First-principles data

We ran HSE06 hybrid DFT on K_Sc in wolframite-type scandium orthotantalate (1-in-8 replacement) and found that its lattice constant a is 4.827 Å, its lattice constant b is 5.740 Å, its lattice constant c is 5.198 Å, its mean distance from the doped site to its 6 nearest neighbours is 2.489 Å and its change in volume per atom is 3.246 %.
We ran DFT (PBEsol) on Cr_Ru in ThCr2Si2-type BaRu2As2 (Cr doping level: 10%) and found that its lattice constant a is 4.120 Å, its lattice constant c is 12.21 Å, its mean distance from the doped site to its 4 nearest neighbours is 2.427 Å and its change in volume per atom is 0.088 %.
We ran DFT (PBEsol) on orthorhombic Zn2CdTe3 in Cmc2_1, #36 and found that its calculated widest gap near the Fermi level is 1.037 eV and its calculated gap between filled and empty levels is 1.037 eV.
We ran r2SCAN meta-GGA on neutral Si_Au in hexagonal YAuSi in P-6m2, #187 (36-atom simulation cell) and found that its density of states within about 0.4 eV of the Fermi level is 0.461 states/eV per atom.
When triclinic Ni3Fe2Co in P1, #1 is calculated with BEEF-vdW, the calculated band gap is 0.00 eV.
We ran DFT (PBEsol) on a (11-20) thin film of Co2Ni7 (roughly 8 Å in thickness, a {211} face of the cubic parent, outermost nickel substituted with iron) and found that its density of states within about 0.2 eV of the Fermi level is 1.250 states/eV per atom, its spin polarisation near the Fermi level is -70.26 % and its largest spin moment on one atom is 2.863 μB.
We ran DFT (PBEsol) on Mn_Ir in cubic TiIrCoAl in F-43m, #216 (1-in-8 replacement) and found that its density of states within about 0.4 eV of the Fermi level is 0.491 states/eV per atom, its spin polarisation near the Fermi level is 41.14 %, its net spin moment of the cell is 5.972 μB and its largest spin moment on one atom is 0.816 μB.
When Co_Fe in orthorhombic FeAl3Si2 in Pbcn, #60 (1-in-4 replacement) is calculated with HSE06 hybrid DFT, the density of states within about 0.4 eV of the Fermi level is 0.188 states/eV per atom.
When the (1 0 0) monoclinic Co2Pt2Ni3 surface in C2/m, #12 (4.0 Å thick film) is calculated with PET-OMat-S (machine-learned potential), the surface energy is 2.27 J/m².
When Ga_Co in rhombohedral V2Mn3CoSi2 in R3m, #160 (1-in-4 replacement) is calculated with r2SCAN+rVV10, the substitution energy is 2.06 eV.
We ran DFT (PBEsol) on monoclinic HfZrTi4N6 in Cm, #8 and found that its density of states within about 0.4 eV of the Fermi level is 0.389 states/eV per atom and its energy of mixing from HfTi2N3 and ZrTi2N3 in the C2/m structure is 0.419 meV/atom.
We ran HSE06 hybrid DFT on a (10-10) thin film of Hf6ZnSn2 (film thickness ~13 Å, plane indexed on the ordered lattice, In replacing the outermost Sn atoms) (remark: doubtful: the average over energy may be far from the value at the Fermi level itself, and can even change the other way) and found that its density of states within about 0.2 eV of the Fermi level is 0.856 states/eV per atom.
We ran AM05 on neutral Va_Ag in monoclinic Ca3Pd7Ag2 in C2/m, #12 (36-atom supercell, elemental reference states) (remark: doubtful: it includes the strain energy of another functional's geometry) and found that its formation energy is 1.16 eV.
When monoclinic Sr2IrCd2 in C2/m, #12 is calculated with TM, the density of states within about 0.4 eV of the Fermi level is 0.524 states/eV per atom.
We ran r2SCAN meta-GGA on the (10-10) rhombohedral CaMgSc2Zn4 surface in R-3m, #166 (4.1 Å thick film) and found that its mean distance to the nearest neighbour is 2.757 Å, its distance between the film's outermost nuclei is 4.151 Å and its shortest distance between two atoms is 2.649 Å.
When Ga_Ni in shandite Ni3Pb2S2 (1-in-12 replacement) is calculated with HSE06 hybrid DFT, the calculated gap between filled and empty levels is 0.000 eV.
We ran MEAM (force field) on tetragonal Pt4Cu in I4/m, #87 and found that its bulk modulus is 248 GPa.
We ran DFT (PBEsol) on monoclinic Cd4Zn3SeS6 in C2, #5 (dopants far apart) and found that its interaction energy of the pair (negative for attraction) is -0.017 eV.
When a neutral S vacancy (site 4 of 5) in Zn8S5Te3 in Cm (32-atom cell, from the pure elements) is calculated with r2SCAN meta-GGA, the formation energy is 3.83 eV.
When neutral Va_Ta in triclinic TaNb5As2P4 in P1, #1 (48-atom supercell, elemental reference states) is calculated with MS0 (remark: doubtful: it includes the strain energy of another functional's geometry), the formation energy is 4.34 eV.
When hexagonal UCuGe in P-6m2, #187 is calculated with LDA+SOC, the density of states within about 0.2 eV of the Fermi level is 2.730 states/eV per atom, the largest spin moment on one atom is 1.423 μB and the largest orbital moment on one atom, in size is 2.296 μB.
We ran DFT-LDA on neutral Va_Te (site 2 of 5) in a sheet of BiSb3SeTe5 (20-atom supercell, elemental reference states) (remark: doubtful: it includes the strain energy of another functional's geometry) and found that its formation energy is 1.92 eV.
We ran BEEF-vdW on Ge substituting for Si in Nb4AlSiC2 in P-6m2 (1 in 4) and found that its density of states within about 0.4 eV of the Fermi level is 0.404 states/eV per atom.
We ran r2SCAN meta-GGA on neutral P_Al (site 2 of 3) in tetragonal Al3NP2 in P-4m2, #115 (48-atom supercell, elemental reference states) and found that its formation energy is 2.99 eV.